DFT results

formula & symmetry & system & theory & remark & activation barrier E$_a$ for dissociative adsorption of H$_2$(g) calculated with the r2SCAN functional [eV] & energy of dissociatively adsorbed H$_2$ with adjacent fragments, using the r²SCAN functional [eV] & transition-state energy E$_{TS}$ for dissociative adsorption of H$_2$ (r²SCAN) [eV] \\
\hline
CuAu-I ordered InGaAs2 & P-4m2 & (112) surface & r2SCAN & on (112), next to As and Ga & 0.89 & -0.08 & 0.89 \\